According to one-shot HSE06 on r2SCAN+rVV10 orbitals and geometries, a (001)-cut slab of θ-Al2O3 (C2/m) with 6 cationic layers and vacuum on both sides (indices based on a 11.8 × 2.9 × 5.6 Å unit cell, bare surfaces) (remark: not checked against measurements; it may have no barrier to the lower form; only metastable) has an E_surf (mean of both faces) of 2.35 J/m^2 and an energy relative to the bulk α (corundum, R-3c) phase of 463.1 meV per cation.
At the LDA on r2SCAN+rVV10 geometries level, a slab model of the tetragonal Hf0.5Zr0.5O2 (112) surface (P42/nmc, free-standing, 8 cation layers) (orientation given for a 3.6 Å × 3.6 Å × 5.2 Å cell, alternating hafnium and zirconium planes, biaxial strain ε = +1.5%, bare surfaces) (remark: not checked against measurements; it may have no barrier to the lower form; only metastable) shows an E_surf (mean of both faces, relative to the equally strained crystal) of 1.86 J/m^2, an energy above the unstrained bulk P21/c phase of 663.0 meV per cation and an unsigned vacuum potential jump ΔV_vac between opposite faces of 0.00 eV.
According to HSE06 on r2SCAN+rVV10 geometries, a freestanding HfO2 membrane with (011) faces and 8 cation layers, derived from the polar oIII polymorph (Pca2_1) (c as the polar axis, biaxial strain of +1.5%, OH⁻/H⁺ adsorbed on the positive/negative polar surfaces, 1 each per 38 Å²) (remark: not checked against measurements) has an E_surf (mean of both faces, relative to the equally strained crystal and free H2O at 0 K) of 1.15 J/m^2, an energy relative to the bulk monoclinic (P21/c) phase without strain and free H2O at 0 K of 430.5 meV per cation, an excess energy of the equally strained parent bulk over the zero-strain bulk monoclinic polymorph (P21/c) of 87.7 meV per cation and a reaction energy relative to the bare film per pair of charges added to the surfaces, with uptake of H2O (negative if favorable) of -2.435 eV.
According to one-shot HSE06 on r2SCAN+rVV10 orbitals and geometries, a slab model of the tetragonal ZrO2 (101) surface (P42/nmc, free-standing, 5 cation layers) (indexed with a = 3.6 Å, b = 3.6 Å, c = 5.2 Å, 2 × (O → 2 F) per 45 Å² surface cell on each side) (remark: not checked against measurements) has an E_surf (mean of both faces, relative to the crystal and free HF and H2O at 0 K) of -0.31 J/m^2, an energy with respect to the bulk monoclinic (P21/c) phase and isolated HF and H2O molecules at 0 K of 8.8 meV per cation, a parent bulk phase energy with the monoclinic (P21/c) bulk set to zero of 96.6 meV per cation, an oxygen-to-fluorine substitution energy of the bare film per O replaced by 2 F (reactant HF, byproduct H2O, negative if favorable) of -2.085 eV and an IP − IP_bare (each from the bulk valence band edge and averaged over both faces) of 1.52 eV.
At the PBEsol on r2SCAN+rVV10 geometries level, an isolated TiO2(110) slab of 3 cation planes built from the α-PbO2-like Pbcn phase (indices based on a 4.5 × 5.5 × 4.9 Å unit cell, bare surfaces) (remark: not checked against measurements) shows an E_surf (mean of both faces) of 0.98 J/m^2 and an unsigned vacuum potential jump ΔV_vac between opposite faces of 0.00 eV.
According to PBEsol on r2SCAN+rVV10 geometries, a free-standing (100) nanosheet of β-Ga2O3 (C2/m) containing 6 layers of cations (hkl in the 12.2 × 3.0 × 5.8 Å cell setting, 2×1 surface supercell, pristine surfaces) (remark: not checked against measurements) has an E_surf (mean of both faces) of 0.59 J/m^2, an energy relative to the bulk β (C2/m) phase of 108.8 meV per cation and an unsigned vacuum potential jump ΔV_vac between opposite faces of 0.00 eV.
At the r2SCAN+rVV10//rev-vdW-DF2 level, the (111) surface of Rh2Si (space group Pnma) (outer planes as cut: Rh/Rh/Rh/Rh at depths of 0.0/0.2/0.3/0.5 Å, axes: 5.5 × 3.9 × 7.4 Å) (remark: not checked against measurements) shows an E_surf (at mid-range chemical potentials) of 2.93 J/m^2.
According to r2SCAN+rVV10 on rescaled PBEsol geometries, the (401) surface of RuAl (space group Pm-3m) (unreconstructed, vicinal to Al-ended (100), second lowest-energy edge termination in PBEsol at midway chemical potentials, whose least coordinated atom is Al with 8 neighbours, with 0.5 fewer Al atoms per period than the crystal and its terraces would have) (remark: not checked against measurements) has an E_surf (chemical potentials midway between the pure elements' limits) of 2.01 J/m^2.
At the r2SCAN+rVV10 level, a free-standing (0001) film of 8 cation layers cut from layered hexagonal (P63/mmc) AlN (indexed on a 3.3 × 3.3 × 4.1 Å cell, bare) (remark: not checked against measurements) shows an E_surf (mean of both faces) of 1.18 J/m^2, an E − E_bulk(wurtzite, P63mc) of 383.9 meV per cation, an energy of the crystal that it was cut from relative to the bulk wurtzite (P63mc) phase of 211.8 meV per cation and an unsigned vacuum potential jump ΔV_vac between opposite faces of 0.00 eV.
At the LDA on rescaled PBEsol geometries level, a (132) slab of CoSi2 (fluorite structure, unreconstructed, stoichiometric, vicinal to (111), terraces terminated by a complete Si-Co-Si trilayer, second most stable edge termination in PBEsol at mid-range chemical potentials, lowest-coordinated atom 5-fold Si) (remark: not checked against measurements) shows an E_surf of 2.29 J/m^2.
According to r2SCAN+rVV10//rev-vdW-DF2, a (101) slab of TiSi (space group Pnma) (outer planes as cut: Si/TiSi/Ti/Ti at depths of 0.0/0.4/1.4/1.8 Å, axes: 6.5 × 3.6 × 5.0 Å) (remark: not checked against measurements) has an E_surf of 2.76 J/m^2.
According to PBEsol on r2SCAN+rVV10 geometries, an unsupported w-ZnO(10-10) film (P6_3mc, 6 cation layers) (bare surfaces) (remark: not checked against measurements) has an E_surf (mean of both faces) of 1.00 J/m^2, an E − E_bulk(wurtzite, P63mc) of 174.7 meV per cation and an unsigned vacuum potential jump ΔV_vac between opposite faces of 0.01 eV.